1. BaSn2O3 (Imma): HSE12 computed energy band gap 1.47 eV
2. Y6SbTe3S2 (C2/m), V_Y^0 (site 1 of 2), 36-atom cell, from the pure elements: MACE-MPA-0 (machine-learned potential) defect formation energy 1.26 eV
3. GdCuOSe (P4/nmm), (100) surface, 5.8 Å film: HSE06 ionization energy 3.86 eV
4. Ca6Mg2N (Fm-3m), (111) surface, 11.8 Å film: HSEsol computed energy band gap 0.00 eV
5. CaMnCl6 (C2), sheet, 2 layers: r2SCAN electron affinity 6.47 eV
6. Ti6Cr2C3N5 (P1), V_C^0 (site 1 of 3), 32-atom cell: HSE06 density of electronic states g(E) within roughly 0.4 eV on either side of the Fermi level 0.218 states/eV per atom, spin polarisation in the vicinity of the Fermi level -16.69 %, total magnetic moment per cell 9.461 μ_B, maximum local spin moment 2.729 μ_B
7. MgHg4SeTe4(010) (Imm2), 9.1 Å film: r2SCAN electron affinity 4.40 eV
8. B2 TiRu (Pm-3m), Mg_Ru, 1 in 16: PBEsol density of electronic states g(E) within roughly 0.4 eV on either side of the Fermi level 0.355 states/eV per atom
9. HfTaV2S8 (P2/m), sheet, 1 layer: r²SCAN+D3(BJ) net magnetic moment μ 0.24 μB per atom
10. CoNi3 (P4/mmm): PBEsol+DMFT largest persistent d-electron local moment in the paramagnet 1.060 μ_B, largest instantaneous d-electron local moment 1.677 μ_B, quasiparticle mass enhancement 2.358
11. BaCuAs (P2_13): PET-OMAD-S+D3(BJ) (machine-learned potential) polycrystalline shear modulus in the Voigt-Reuss-Hill approximation 18.67 GPa, E_VRH 50.08 GPa, C11 67.46 GPa, C12 45.29 GPa, C44 26.47 GPa, Poisson's ratio from the Hill-averaged bulk and shear moduli 0.342
12. SrIrGaO6 (P312), Pb_Ga, 1 in 6: HSE06 (remark: doubtful: this method may have relaxed the cell to another structure than the given one) energy of substitution 2.50 eV
13. TiPtSe4 (C2/m), sheet, 1 layer: optB88-vdW ΔE_f -0.66 eV/atom
14. Hf2Ti4In3(100) (C2/m), 13.8 Å film: HSEsol density of electronic states g(E) within roughly 0.2 eV on either side of the Fermi level 0.544 states/eV per atom
15. Sn4GeS4Se6 (Cm), sheet, 2 layers: r²SCAN+D3(BJ) energy of cleavage 0.32 J m⁻²
16. R-Nb2O5, Si_O (next to 2 Nb), 1 in 30: r²SCAN+D3(BJ) total magnetic moment per cell 0.000 μ_B, maximum local spin moment 0.000 μ_B
17. K3OBr(101) (P4/mbm), 10.6 Å film: HSE06 computed energy band gap 1.46 eV
18. Ga2AlN2As (P3m1), S_As (next to 1 Al and 3 Ga), 12.5% S: LDA density of electronic states g(E) within roughly 0.4 eV on either side of the Fermi level 0.128 states/eV per atom
19. CaNiSiGe2(100) (I4mm), 6.3 Å film: PBEsol (remark: doubtful) density of electronic states g(E) within roughly 0.2 eV on either side of the Fermi level 0.495 states/eV per atom
20. MgCoCrS4 (Imma), Al_Cr, 1 in 4: r2SCAN energy of substitution -0.57 eV
21. Mn2FeCo(100) (I-4m2), 3.5 Å film: HSE06 net magnetic moment μ 3.34 μB per atom
22. TiIrZnGa(110) (F-43m), 6.5 Å film: r²SCAN+SOC work function 4.44 eV
23. SrS, (001) film, about 15 Å thick, with Zn for the outermost Sr: HSEsol electron affinity 5.98 eV
24. Mg3Ir2RhIn3 (P-62m), In_Ir^0, 27-atom cell: r2SCAN density of electronic states g(E) within roughly 0.4 eV on either side of the Fermi level 0.429 states/eV per atom
25. Ir3Sn4(10-11) (R-3m), 7.1 Å film: r2SCAN average nearest-neighbor distance 2.668 Å, vertical distance between the film's topmost and bottommost nuclei 5.384 Å, shortest nearest-neighbor distance 2.647 Å
26. K4AuBr2Cl (P2/m): PBEsol (remark: doubtful) direction-averaged hole mass m_h (harmonic mean) 1.786 m0
27. CuZn3Ga(100) (Cmcm), 8.6 Å film: r²SCAN+D3(BJ)-ATM work function 4.62 eV
28. AuCu2Sn4 (R-3m), (10-11) surface, 11.2 Å film: HSE06 work function 4.25 eV
29. ThAsS(100) (P4/nmm), 7.9 Å film: HSE06 computed lowest direct band-gap energy E_dir 1.143 eV
30. InTe(101) (I4/mcm), 10.8 Å film: HSE06 electron affinity 4.11 eV
31. MgPt5As (P4/mmm), Cd substituting for Mg, 1 in 4: rSCAN density of electronic states g(E) within roughly 0.4 eV on either side of the Fermi level 0.424 states/eV per atom
32. SrPt5Sb (P-1), Pt_Sb^0, 42-atom cell, from the pure elements: HSE06 (remark: doubtful: it includes the strain energy of another functional's geometry) defect formation energy 2.67 eV